Within binary-encounter-Bethe (BEB) theory on G0W0 levels//ωB97X-D3(BJ), gaseous SbCl (name: antimony monochloride) (remark: this method missed its lab check) is found to have a peak total electron-impact ionization cross section of 8.63 Å². Within binary-encounter-Bethe (BEB) theory on Hartree-Fock orbitals with an ωB97M-V threshold, gaseous SbF4 (name: antimony tetrafluoride) (remark: this method missed its lab check) is found to have a peak total electron-impact ionization cross section of 6.65 Å². A Ga atom (bonded to 5 O at 1.92 to 1.98 Å) in a-InGaO (In:Ga = 2:1) (undefected host, quenched structure no. 8) was studied in DFT-r2SCAN (remark: such values missed their lab check; a learned potential made the glass), where its quadrupole coupling C_Q of ⁷¹Ga equals 20.2 MHz and its field-gradient asymmetry η equals 0.34. Within ωB97M-V/SMD//B3LYP-D4, the F⁻/NH4⁺-driven aqueous cleavage of the Si-O bond in the SiO_xN_y model cluster Si(NH2)(OH)2-OSiH3 (3 extra explicit H2O, [preassociated etchant] = 1 M, associative mechanism) (remark: this method missed its lab check) is found to have an electronic energy of the reactant complex relative to the separated reactants of -59.1 kJ/mol, an electronic energy of the first transition state relative to the separated reactants (Si-F forms) of -36.8 kJ/mol, an electronic energy of the intermediate relative to the separated reactants (adduct) of -56.6 kJ/mol, an electronic energy of the second transition state relative to the separated reactants (Si-O breaks) of -15.9 kJ/mol and an electronic energy of the product complex relative to the separated reactants of -80.3 kJ/mol. Within RPBE on r2SCAN geometries, the recoil ejection of SiF from the surface of H-terminated Si0.5Ge0.5(100)-(2×1), one H per dimer atom, with F replacing H at 0.8 nm⁻² (collective outward-normal kick to SiF, 2 Si-Si and 1 Si-Ge surface bonds, Si 1.57 Å below the highest atom, 1.22 nm² cell, 0 K) (remark: not checked against measurements) is found to have a frozen-atom removal energy (to take neutral SiF far away with every atom frozen) of 5.48 eV. Within DFT-r2SCAN, K substituting for Ti in AlTi2C (P63/mmc) (remark: not checked against measurements) is found to have a solution energy (against bulk K and bulk Ti) of 6.27 eV. Within r2SCAN on HSE06 geometries, a complex of N substituting for O and Ti substituting for Hf in HfSiO4 (I41/amd) (charge 0, spin 1/2, about Cs symmetry, nucleus: O with 1 Si at 1.62 Å, 1 Hf at 2.09 Å and 1 Ti at 2.26 Å, 2.75 Å from the atom with the most spin, mean of 2 alike) is found to have a quadrupole coupling eQVzz/h of ¹⁷O of 2.94 MHz and a net spin on the atom (in its Voronoi cell) of 0.014 electrons. Within r2SCAN+rVV10//rev-vdW-DF2, the elementary step Ni(CO)2* → Ni(CO)* + CO* over the Si termination of NiSi2(111) in the presence of preadsorbed nickel (15.6 atoms/nm²) (1.15 nm² surface supercell) (remark: the same calculation in rev-vdW-DF2 missed its lab check on clean surfaces' barriers) is found to have an activation barrier from the adsorbed reactant of 0.67 eV, a reverse activation barrier from the separately adsorbed products of 0.52 eV and an energy of the transition state less that on the clean surface, both relative to the gas of -0.74 eV. CH3N(CH)CHCH* → CH3NCH* + C2H2* on Co/Si-terminated CoSi2(110) was studied in harmonic transition-state theory on r2SCAN+rVV10//rev-vdW-DF2 (remark: the same calculation in rev-vdW-DF2 missed its lab check on barriers), where its log10 of the forward rate constant in s⁻¹ (200 °C) equals 3.8, its log10 of the forward rate constant in s⁻¹ (300 °C) equals 5.3, its log10 of the forward rate constant in s⁻¹ (400 °C) equals 6.4 and its log10 of the backward rate constant in s⁻¹ (300 °C, per site at unit coverages) equals 0.2. The reaction Si-H* + Y(MeCp)3 → Si-Y(MeCp)2* + MeCpH (ligand exchange on a hydrogen-ended surface) on Si(100)-(2×1), with one H on each dimer atom (1.18 nm² cell) was studied in r2SCAN+rVV10 (remark: its k-points omit Γ, so the gap may be too wide), where its lowest unoccupied level of the slab (after the step, with any gaseous product gone, relative to vacuum) equals -2.63 eV. Within B3LYP-D4/C-PCM, the aqueous cleavage of the Si-O bond of Si(CH=CH2)(CH3)2-OSiH3 (a cluster model of a silylated oxide or low-k film) by HF2⁻ (3 additional explicit water molecules, 1 M etchant, associative mechanism) (remark: this method missed its lab check) is found to have a Gibbs energy rise at 25 °C (between the two points that set ωB97M-V's barrier) of 91.4 kJ/mol. Within G0W0@ωB97X-D3(BJ)//ωB97X-D3(BJ), gaseous ZnEt(OSiH3) (name: ethyl(siloxo)zinc) (remark: not checked against measurements) is found to have a binding energy of occupied level 2 (counted from the highest, with levels of like energy grouped) of 10.7 eV, a binding energy of occupied level 3 (counted from the highest, with levels of like energy grouped) of 11.0 eV, a binding energy of occupied level 4 (counted from the highest, with levels of like energy grouped) of 12.7 eV, a binding energy of occupied level 5 (counted from the highest, with levels of like energy grouped) of 12.9 eV, a binding energy of occupied level 6 (counted from the highest, with levels of like energy grouped) of 13.0 eV and a binding energy of occupied level 7 (counted from the highest, with levels of like energy grouped) of 13.2 eV. Within r2SCAN+rVV10, a loss peak (mostly the symmetric C-H stretch of CH3 bonded to O) in the infrared difference spectrum (after less before, reacting groups only, field normal to the surface, 20 cm-1 line width) of the step O-Hf(OMe)3* + H2O → O-Hf(OH)(OMe)2* + MeOH (earlier: Hf(OMe)4 monomer binds at O-H and loses OMe as MeOH) on α-cristobalite SiO2(101) with 4.9 single silanols per nm² (1.6 nm² cell) (remark: such values missed their lab check in r2SCAN+rVV10; the product may have lower forms) is found to have a harmonic wavenumber of 2993 cm-1. A surface O atom (bonded to Ga, and to Si of the adsorbate; 0.4 Å above the adsorbate-free surface's top heavy atom) beside the adsorbed product of the step O-SiCl3* + H2O → O-SiCl2(OH)* + HCl (earlier: SiCl4 binds at O-H and loses Cl as HCl) on non-crystalline InGaZnO4 carrying 6.9 OH per nm² of surface (coverage = 0.86/nm2) was studied in PBEsol ΔSCF on r2SCAN+rVV10 geometries (remark: its lab check passed, but had no case like this; one small patch, and a learned potential made the glass; the surface is metastable, as it has a lower form; the product may have lower forms), where its core-level O 1s binding energy (from the vacuum level of the adsorbate-free surface, calibrated to one measured line) equals 536.27 eV and its core-level O 1s binding-energy shift (relative to the substrate's own line) equals 1.63 eV. Within r2SCAN with HSE06 band edges, Sb on Ga's site in Ga7AlAs8 (F-43m) (an ordered alloy, on the 4a site with 4 As neighbours at a mean 2.46 Å) (remark: a further charge may be stable) is found to have a highest stable charge of 2 e and a lowest stable charge of 0.00 e. Within DD-r2SCAN, a substitutional Pt impurity in cubic diamond (C) (most favourable atomic arrangement for each defect charge) (remark: the spin is unsure) is found to have a transition level above valence band (0/-1) of 3.85 eV, a pressure coefficient of the transition level's height above the valence band (0/-1) of 5 meV/GPa and a pressure coefficient of the transition level's depth below the conduction band (0/-1) of 0 meV/GPa.